ZnCd$_{3}$S$_{2}$Se$_{2}$ (No. 160), (11$\bar{2}$0) surface plane, 8.2 Å film by PBE+D3 (remark: doubtful: it includes the strain energy of another functional's geometry) → surface energy 0.48 J/m2
ordered Hf$_{0.5}$Ti$_{0.5}$O$_{2}$ (No. 113), (001) surface plane, 18.5 Å film by SevenNet-l3i5 (machine-learned potential) → surface energy 1.77 J/m2
Ga$_{3}$Lu (No. 221), (111) surface plane, 12.0 Å film by PBEsol → surface energy 1.10 J/m2
ordered PbS$_{0.5}$Se$_{0.5}$ (No. 129), (100) surface plane, 4.3 Å film by r2SCAN → surface energy 0.21 J/m2
NiPd (No. 166), (10$\bar{1}$0) surface plane, 6.1 Å film by r2SCAN (remark: doubtful: it includes the strain energy of another functional's geometry) → surface energy 1.88 J/m2
Cs$_{2}$TeI$_{6}$ (cesium hexaiodotellurate(IV)) (No. 225), (111) surface plane, 6.7 Å film by PBE → surface energy 0.04 J/m2
CoRh (No. 194), (10$\bar{1}$0) surface plane, 4.6 Å film by MACE-MPA-0 (machine-learned potential) → surface energy 1.90 J/m2
TiSiO$_{4}$ (titanium orthosilicate) (No. 4), (001) surface plane, 4.8 Å film by r2SCAN (remark: doubtful: it includes the strain energy of another functional's geometry) → surface energy 1.34 J/m2
Sn$_{2}$V (No. 70), (010) surface plane, 9.5 Å film by PBEsol → surface energy 1.08 J/m2
baddeleyite-type hafnium(IV) oxide, (010) surface plane, 10.3 Å film by MACE-MPA-0 (machine-learned potential) → surface energy 2.38 J/m2
MnBi (P63/mmc), (10-10) surface, 7.5 Å film by PBEsol (remark: doubtful: it includes the strain energy of another functional's geometry) → surface energy 0.86 J/m2
CsCl-type iron rhodium, (110) surface plane, 6.3 Å film by RPBE (remark: doubtful: it includes the strain energy of another functional's geometry) → surface energy 1.81 J/m2
Ni (nickel) (No. 225), (111) surface plane, 6.1 Å film by LDA (remark: doubtful: it includes the strain energy of another functional's geometry) → surface energy 2.91 J/m2; vs observed: Ni (Fm-3m): mean surface energy 1.82 J/m²
Ti$_{2}$CaSrO$_{6}$ (No. 121), (100) surface plane, 8.1 Å film by PBEsol → surface energy 1.07 J/m2
TaTiC$_{2}$ (No. 123), (110) surface plane, 13.3 Å film by r2SCAN → surface energy 1.68 J/m2
AlAuTe$_{2}$ (No. 160), (11$\bar{2}$0) surface plane, 4.5 Å film by vdW-DF-cx (remark: doubtful: it includes the strain energy of another functional's geometry) → surface energy 0.16 J/m2
rock-salt scandium(III) nitride (No. 225), (001) surface plane, 6.8 Å film by rev-vdW-DF2 → surface energy 1.50 J/m2
BaSr (Cmmm), (010) surface, 10.1 Å film by PBEsol → surface energy 0.39 J/m2
Al$_{2}$GaSb$_{3}$ (No. 156), (11$\bar{2}$0) surface plane, 6.5 Å film by PBE (remark: doubtful: it includes the strain energy of another functional's geometry) → surface energy 0.56 J/m2
griceite (lithium fluoride), (110) surface plane, 10.1 Å film by rSCAN → surface energy 0.93 J/m2; vs observed: LiF (Fm-3m): surface energy 0.34 J/m² (single crystal)
NbZr$_{2}$CN$_{2}$ (No. 44), (010) surface plane, 9.1 Å film by PBEsol → surface energy 1.62 J/m2
NiCoCaAs$_{2}$ (No. 119), (100) surface plane, 6.0 Å film by PBEsol → surface energy 1.20 J/m2
Cd$_{4}$MgSTe$_{4}$ (No. 8), (010) surface plane, 4.6 Å film by MACE-MPA-0 (machine-learned potential) → surface energy 0.18 J/m2
FeB-type titanium monosilicide (No. 62), (001) surface plane, 12.3 Å film by PBEsol (remark: doubtful: it includes the strain energy of another functional's geometry) → surface energy 2.71 J/m2
ordered In$_{0.5}$Ga$_{0.5}$N (No. 156), (11$\bar{2}$0) surface plane, 6.7 Å film by PET-MAD-S 1.6 (machine-learned potential) → surface energy 1.41 J/m2
NiRu (P4/mmm), (101) surface, 10.5 Å film by r2SCAN+rVV10 (remark: doubtful: it includes the strain energy of another functional's geometry) → surface energy 2.61 J/m2
ZrTiO4 (Pmn21), (100) surface, 5.8 Å film by PBEsol → surface energy 0.37 J/m2
In3P2Sb (P3m1), (11-20) surface, 6.5 Å film by PBEsol → surface energy 0.55 J/m2
ZnPd$_{2}$La (No. 194), (10$\bar{1}$0) surface plane, 7.6 Å film by MACE-MPA-0 (machine-learned potential) → surface energy 1.23 J/m2
PbGe$_{3}$ (No. 156), (11$\bar{2}$0) surface plane, 10.5 Å film by PET-MAD-S 1.6 (machine-learned potential) → surface energy 0.75 J/m2
Nb$_{2}$TaC$_{3}$ (No. 71), (010) surface plane, 6.7 Å film by MACE-MPA-0 (machine-learned potential) → surface energy 1.76 J/m2
tetragonal platinous sulfide, (101) surface plane, 9.0 Å film by PBEsol → surface energy 0.94 J/m2